First-principles data

We ran SevenNet-l3i5 (machine-learned potential) on Al$_2$CdGeO$_6$ (R3) and found that its G$_H$ is 87.82 GPa, its E$_{Hill}$ is 227.9 GPa, its elastic constant C$_{11}$ is 346.4 GPa, its elastic constant C$_{12}$ is 156.1 GPa, its elastic constant C$_{13}$ is 96.34 GPa and its elastic constant C$_{33}$ is 313.1 GPa. Experimentally, Fe (Im-3m) has a shear modulus of 81.6 GPa (293 K). Experimentally, Fe (bcc, Im-3m) has a Young's modulus of 211 GPa. We ran PET-MAD-S 1.6 (machine-learned potential) on hcp Fe (P63/mmc) and found that its G$_H$ is 158.8 GPa, its E$_{Hill}$ is 398.0 GPa, its elastic constant C$_{11}$ is 490.8 GPa, its elastic constant C$_{12}$ is 154.4 GPa, its elastic constant C$_{13}$ is 144.5 GPa and its elastic constant C$_{33}$ is 550.3 GPa.